DFT results

- free-standing wz-ZnO(10-10) (bulk space group P6_3mc, thickness of 6 cation layers), 2×1 cell, with 2 × (O replaced by NH) on each face per 34 Å² cell: r²SCAN on r²SCAN+rVV10 geometries (remark: not checked against measurements; unsure, as the film's gap is nearly or fully closed in r2SCAN+rVV10) surface formation energy (mean of both faces, relative to the crystal and free NH3 and H2O at 0 K) 1.61 J/m2, energy relative to the bulk wurtzite (P63mc) phase and free NH3 and H2O at 0 K 280.9 meV per cation, substitution energy relative to the clean slab, per O replaced by NH, with NH3 as reactant and H2O as by-product (negative if exothermic) 0.514 eV
- gas-phase dissociative ionization e⁻ + ZnEt(NEt2) → ZnEt⁺ + NEt2 + 2 e⁻: r²SCAN-D4//ωB97X-D3(BJ) (remark: not checked against measurements) thermodynamic energy threshold E_thr at 0 K 9.91 eV
- Ge (Fd-3m, No. 227), under a constant hydrostatic pressure of 8 GPa, in tension along [100], other stresses relaxed, stress and strain counted from the hydrostatic state: r2SCAN (remark: past the first instability in r2SCAN) lowest phonon frequency at 22.5% tensile strain (small-supercell wavevectors, translational modes excluded, negative if imaginary) 1.33 THz
- Ti(NH3)F2(a) → Ti(NH3)F(a) + F(a) on TiN(100)-N/Ti: rev-vdW-DF2 (remark: this method missed its lab check) E_a from the adsorbed reactant 1.38 eV
- amorphous Si3N4 film surface with NH2 and NH site densities of 4.3 and 4.3 nm⁻², respectively, trimethylaluminium adsorbed, 1.16 nm² cell: transition-state theory on HSE06-D3(BJ)//r²SCAN+rVV10 (remark: not checked against measurements; one patch of a glass that a learned potential made; the slab has a lower form) Arrhenius activation energy for molecular desorption (250 °C) 1.67 eV, log10 of the molecular desorption rate constant in s⁻¹ at 150 °C -1.0, log10 of the molecular desorption rate constant in s⁻¹ at 250 °C 2.8, log10 of the molecular desorption rate constant in s⁻¹ at 350 °C 5.4, log10 of the molecular desorption rate constant in s⁻¹ at 450 °C 7.2
- non-crystalline In-Zn oxide of metal composition In:Zn = 1:2, O atom (neighbours Zn at 1.91 Å (which has 4 O), Zn at 1.95 Å (3 O), Zn at 1.98 Å (4 O), In at 2.15 Å (6 O); 2.37 Å from the defect) at an O vacancy holding one H (charge -1; as H on metal; the missing O was bonded to 2 In and 2 Zn; nearest metals Zn at 1.9 Å, Zn at 2.0 Å, In at 2.2 Å, In at 2.4 Å and Zn at 3.3 Å): LAK on r²SCAN geometries (remark: such values missed their lab check; a learned potential made the glass; it may ionize in a larger cell; metals trap two of the electrons, and in HSE06 such forms are almost never as stable as charge +1; the sign means little, as η is near 1) ¹⁷O quadrupole coupling constant (C_Q) 2.43 MHz, asymmetry η_Q of the quadrupole coupling tensor 0.92
- gas-phase dissociative electron attachment e⁻ + CuCp(CNMe) → CuCp⁻ + CNMe, CNMe: methyl isocyanide: B2GP-PLYP-D3(BJ)//ωB97X-D3(BJ) (remark: not checked against measurements; a structure keeps a stray imaginary mode) thermodynamic energy threshold E_thr at 0 K 1.58 eV
- WF6 on the Ru(0001) surface covered by one monolayer of H occupying fcc threefold hollows, coverage 0.99 per nm², intact: rev-vdW-DF2 (remark: not checked against measurements) adsorption energy (negative if bound) -0.27 eV
- zinc-blende GaP (F-43m), N on P's site next to a vacancy of P, in its lowest form at each charge: HSE06 (remark: not checked against measurements) V_rel (q = +3, E_F = VBM) -0.5 Å³, Ω_rel for q = +3 with E_F at the conduction-band minimum -10.0 Å³, lower bound over defect orientations of the formation energy change per unit tensile biaxial strain in the (001) plane, charge +3, Fermi level at VBM -41 meV/%, maximum dE_f/dε over defect orientations for biaxial tensile strain in the (001) plane, q = +3, E_F at the VBM 26 meV/%, minimum ∂E_form/∂ε over orientations, uniaxial tension along [110] with lateral relaxation, charge state +3, Fermi level at E_v -44 meV/%, max ∂E_form/∂ε for [110] uniaxial stress, tension positive, maximum taken over orientations, charge state q = +3, ε_F = VBM 16 meV/%
- interstitial Mo in OH-containing a-SiO2 at one OH group per six Si, Fermi level at mid-gap: r2SCAN (remark: not checked against measurements; the glass is a bond-switching model; no lower charge was tried) stable charge state q 0.00 e
- Ir(CH3C(O)CC(CH3)O)(CO)2 adsorbed on Ir(111) precovered with 5.0 O per nm², 1.61 nm² cell: rev-vdW-DF2 shortest iridium-iridium bond from adsorbate to surface 2.59 angstrom, shortest interfacial O–Ir bond, adsorbate O to surface Ir 2.06 angstrom, shortest interfacial C–Ir bond, adsorbate C to surface Ir 2.10 angstrom, maximum C-C bond length within the adsorbate 1.51 angstrom, maximum C–O bond distance in the adsorbate 1.28 angstrom, maximum Ir–C bond distance in the adsorbate 2.24 angstrom
- SrTiO3 (perovskite, 4 f.u. cell, 1 Ba in place of Sr), (111) film at +2% biaxial strain, space group Pm, pseudocubic axes a ≤ b ≤ c: PBEsol on r²SCAN+rVV10 geometries (remark: this method missed its lab check; for one orientation of the dopants) ε_∞,aa 5.82, high-frequency dielectric constant along b 5.85, ε_∞ (E ∥ c) 5.85